Simulation summary

[r2SCAN] amorphous InGaZnO4 of low density (5.53 g/cm³), O atom (neighbours In at 2.07 Å (which has 4 O), Zn at 2.12 Å (4 O), In at 2.14 Å (5 O), In at 2.18 Å (5 O); 2.53 Å from the defect) at an O vacancy holding one H (charge +1; as H on metal; the missing O was bonded to 1 In, 1 Ga and 1 Zn; nearest metals Ga at 1.7 Å, Zn at 2.0 Å, In at 2.3 Å, Ga at 2.8 Å and Ga at 3.3 Å) (remark: such values missed their lab check; a learned potential made the glass; includes a lasting rearrangement of the glass): ¹⁷O quadrupole coupling constant (C_Q) = -3.48 MHz, EFG tensor asymmetry = 0.81